crystal & space group & functional & result \\
\hline
thallium tin fluoride (Tl2SnF6) & No. 164 & PBEsol & total magnetic moment per atom 0.00 μ_B/atom \\
BaBi2Sb & P4/mmm & the learned potential PET-MAD, at its own relaxed structure and not DFT's & equilibrium volume predicted by a machine-learned interatomic potential 32.87 Å3/atom; ML-potential energy of formation for structures optimised with the same potential -0.526 eV per atom; ΔE_MLIP vs. competing phases (all phases MLIP-relaxed) 124 meV atom⁻¹ \\
Li3Ga2 intermetallic & No. 166 & r2SCAN+rVV10 & density 3.61 g/cc; energy relative to the most stable decomposition products -5 meV atom⁻¹; atomisation energy per atom 2.53 eV per atom; density of states at the Fermi level 0.18 per eV per atom \\
strontium gallium germanide (SrGa3Ge) & No. 107 & PBEsol & calculated band gap E_g 0.00 eV \\